crystal  symmetry  system  functional  remark  formation energy with Fermi level in mid gap [eV]
Bi₆MgO₈(SO₄)₂  C2  Mg_{Bi} defect, Wyckoff position 4c at (0.02, 0, 0.69), growth conditions giving the defect its lowest formation energy  r2SCAN with HSE06 band edges  further charges may be stable  0.85
HgBeTe2  I-42d  interstitial Te, in the growth that favours it most  r2SCAN+rVV10 with HSE06 band edges  -  2.59
Ba₂P₂TeO₉  P1̄  V_{Ba} defect, 2i site at (0.37, 0.81, 0.42), under the growth conditions most favorable for the defect  r2SCAN with HSE06 band edges  -  0.82
Ba₂TeSe₂  I4/mmm  Sb_{Se} defect, in the growth limit that most favours this defect  r2SCAN+rVV10 with HSE06 band edges  further charges may be stable  2.69
BaTiF₆  R3̄m  O_{F} defect, in the growth limit that most favours this defect  r2SCAN with HSE06 band edges  -  2.07
Lu₃Ga₅O₁₂ garnet  -  Mg_{Lu} defect, in the growth limit that most favours this defect  r2SCAN with HSE06 band edges  further charges may be stable  1.18
Ag₂Ta₄O₁₁  R3̄c  N_{O} defect, at (0.03, 0.28, 0.53), Wyckoff 36f, μ_i from equilibrium with the crystal's decomposition phases  r2SCAN with HSE06 band edges  -  4.18
CdZn₄Se₄S  Imm2  Se_{S} defect, in the growth limit that most favours this defect  r2SCAN with HSE06 band edges  -  -0.08
Ba₅Ta₄O₁₅  P3̄m1  F_{O} defect, 6i site at (0.16, 0.84, 0.39), under the growth conditions most favorable for the defect  r2SCAN with HSE06 band edges  further charges may be stable  -1.28
BaP8  P-1  Ba vacancy, in the growth that favours it most  r2SCAN with HSE06 band edges  further charges may be stable  1.85
3R-WSe₂  R3m  Seᵢ defect, in the growth limit that most favours this defect  r2SCAN+rVV10 with HSE06 band edges  -  3.97
Zn₂TaN₃  Cmc2₁  V_{Zn} defect, at the chemical potentials of the host's decomposition phases  r2SCAN with HSE06 band edges  -  3.66
InF₃  R3̄c  V_{F} defect, in the growth limit that most favours this defect  r2SCAN with HSE06 band edges  -  -0.76
MgCdZn₂Se₄  I4̄2m  V_{Se} defect, in the growth limit that most favours this defect  r2SCAN+rVV10 with HSE06 band edges  -  1.97
chalcopyrite InAlAs₂  -  V_{Al} defect, in the growth limit that most favours this defect  r2SCAN+rVV10 with HSE06 band edges  further charges may be stable  2.71
Rb₂Pd₃Se₄  Fddd  Seᵢ defect, in the growth limit that most favours this defect  r2SCAN+rVV10 with HSE06 band edges  further charges may be stable  1.39